Simulation summary

crystal; symmetry; case; measured; method; calculated largest eigenvalue gap in the neighborhood of the Fermi level [eV]; calculated HOMO-LUMO energy gap ΔE_HL [eV]
CaIn2O4; Fd-3m; -; CaIn2O4 (Pnma): band gap = 3.2 eV (powder, approximate, RuO2-loaded photocatalyst); GGA-PBEsol; 2.057; 2.057
Sn3S5Se; P3m1; Te substituting for S (site 2 of 5), 1 in 20; -; HSE06@PBE; 1.367; 1.367